Q: What does r2SCAN+D3(BJ)-ATM give for a substitutional Ga impurity at the Al site (Ga$_{\mathrm{Al}}$) (next to 12 Ti) in Al3 Ti8 (C2/m, No. 12) (1 in 9)?
A: The substitution energy is -0.31 eV.

Task: estimate the DFT (LDA) result for a substitutional Ga impurity at the Si site (Ga$_{\mathrm{Si}}$) in Cu2 Mn1 S4 Si1 (I-42m, No. 121) (1 in 5).
Answer: net spin moment of the cell 24 μB and largest spin moment on one atom 4.579 μB

Q: What does SCAN+rVV10 give for Nb1 Sn2 (I4/mcm, No. 140) (remark: doubtful: it includes the strain energy of another functional's geometry)?
A: The formation energy is -0.14 eV per atom.

Q: What does TM give for Hf1 Se2 Sn1 Te2 (C2/m, No. 12) (remark: doubtful: it includes the strain energy of another functional's geometry)?
A: The formation energy is -0.67 eV per atom.

Q: What does DFT-HSE06 give for a neutral vanadium vacancy (Vac$_{\mathrm{V}}$) in Ag3 Se4 V1 (P-43m, No. 215) (32-atom cell)?
A: The calculated widest gap near the Fermi level is 1.428 eV and the calculated gap between filled and empty levels is 0.000 eV.

Task: estimate the DFT-r2SCAN result for a neutral N vacancy (V$_{\mathrm{N}}$) (site 1 of 3) in C2 N5 Zr7 (P-1, No. 2) (28-atom cell).
Answer: density of states within about 0.4 eV of the Fermi level 0.286 states/eV per atom

Q: What does HSEsol give for the (110) surface of WFe2Al (P4/mmm) (16.1 Å film)?
A: The density of states within about 0.2 eV of the Fermi level is 0.270 states/eV per atom.

Q: What does DFT-r2SCAN give for the (100) surface plane of B2 C1 Rh2 Y1 (I4/mmm, No. 139) (3.7 Å film)?
A: The work function is 4.15 eV.